Simulation summary

Ti<sub>2</sub>MoNi (#123); HSE03+SOC; computed band-gap energy: 0.00 eV
IrCu<sub>2</sub>Al<sub>4</sub> (#65); HSE12s+SOC; computed band-gap energy: 0.00 eV
BeZn<sub>2</sub>SeTe<sub>2</sub> (#186), on the lattice of BeZn2STe2; LDA; computed band-gap energy: 0.89 eV
Tl<sub>2</sub>MgSiS<sub>4</sub> (#121); DD-r²SCANH; computed band-gap energy: 1.92 eV
GaAl<sub>4</sub>P<sub>5</sub> (#82); r²SCAN+D3(BJ); computed band-gap energy: 1.92 eV
IrAlS (#31); HSE06; computed band-gap energy: 1.26 eV
In3AlAs4 (P3m1), +1.5% biaxial strain in the (0001) plane; LDA (remark: doubtful: the gap is so narrow that the bands may be crossed or inverted); computed band-gap energy: 0.04 eV
Cu<sub>3</sub>PS<sub>4</sub> (#31), +0.8% biaxial strain in the (001) plane; B3PW91; computed band-gap energy: 2.61 eV
HfRuTiSi<sub>2</sub> (#119); HSE06; computed band-gap energy: 0.00 eV
Cs<sub>2</sub>KPdCl<sub>5</sub>F (#8), on the lattice of Rb2KPdCl5F; r²SCAN+SOC; computed band-gap energy: 0.00 eV
CdSiP<sub>2</sub> (#33); sX-LDA; computed band-gap energy: 1.95 eV; vs experiment: CdSiP2 (I-42d): band gap = 2.1 eV (single crystal)
Ba<sub>2</sub>AuO<sub>2</sub>Br (#166); BEEF-vdW; computed band-gap energy: 2.62 eV
InAl<sub>2</sub>NAs<sub>2</sub> (#156), +3% biaxial strain in the (0001) plane; vdW-DF3-opt2; computed band-gap energy: 0.00 eV
ZrZnSn<sub>2</sub> (#123); optB88-vdW; computed band-gap energy: 0.00 eV
zinc-blende AlSb, -2% biaxial strain in the (111) plane; HSEsol; computed band-gap energy: 1.51 eV; vs experiment: unstrained AlSb (F-43m): band gap = 1.65 eV (indirect)
Al<sub>2</sub>BPAs<sub>2</sub> (#156); HSE06; computed band-gap energy: 1.13 eV